DFT results

r2SCAN+rVV10 and r2SCAN predicts that Sr4Se3S [R-3m] has a hole polaron mass of 1.2 m_e.
r²SCAN predicts that Ce₃Na₄S₈Tb [R-3m, #166] has a mean Bader charge (Na) of 0.87 e, a mean Bader charge (Ce) of 1.87 e, a mean Bader charge (Tb) of 1.97 e and a mean Bader charge (S) of -1.38 e.
HSE06 + SOC predicts that Si0.90625Sn0.09375/Ge on Ge(001) (remark: the electron barrier from the first layer into the second missed its lab check) has a hole barrier from the first layer into the second of -0.484 eV and a computed first layer's gap of 0.662 eV.
r²SCAN gives In12Sn3Bi [P4/mmm] an energy above hull of 80 meV/atom.
r2SCAN + SOC gives AgAl₂Au₄Mn [R-3m, #166] a magnetic anisotropy constant of 0.79 MJ/m³ and a magnetic anisotropy energy of 0.65 meV per magnetic atom.
r²SCAN gives Ga₅MgPt [P4/mmm, #123] a field gradient Vzz (Pt) of 5.70 ×10²¹ V/m² and a field gradient's asymmetry (Pt) of 0.00.
HSE06 + SOC predicts that BiCa₄SSb [I4mm, #107] has a undoped Seebeck coefficient with scattering by density of states (600 K) of 210 μV/K and a undoped Seebeck coefficient with scattering by density of states (900 K) of 158 μV/K.
HSE06 + SOC gives CB electrons in CuLa₃Se₇Si [P6₃, #173] a Seebeck coefficient at 600 K (doping 1e+21 per cm³) of -32 μV/K.
HSE gives F on the O site (F_O) in F₂OPt [Pca2₁, #29] a transition level above valence band (0/-1) of 1.89 eV and a transition level below conduction band (0/-1) of 0.53 eV.
HSE gives FNPu [R-3m, #166] a computed least direct gap of 1.67 eV.
r2SCAN+rVV10 predicts that BiSbTe3 [P2/m] has a quadrupole coupling size (Sb) of 4.04 MHz and a highest NQR line (Sb) of 1.21 MHz.
HSE gives melt-quenched amorphous Si₇Sb₁₂Se₇₀.₅S₁₀.₅ (remark: a learned potential made the glass; the network and its density may be an artifact of the potential) a computed gap without tail states of 2.276 eV.